Task: estimate the r2SCAN meta-GGA result for Li<sub>3</sub>Br<sub>2</sub>Cl (space group P-3m1, trigonal).
Answer: rise of pressure for each kelvin at fixed volume and 300 K by r2SCAN 4.58 MPa/K and adiabatic warming under pressure at 300 K by r2SCAN 23.0 K/GPa

Q: What does r2SCAN meta-GGA give for Na2AgP (space group Cmcm)?
A: The rise of pressure for each kelvin at fixed volume and 300 K by r2SCAN is 2.72 MPa/K.

Q: What does r2SCAN meta-GGA give for beryllium carbide (space group Fm-3m, cubic)?
A: The rise of pressure for each kelvin at fixed volume and 300 K by r2SCAN is 4.28 MPa/K.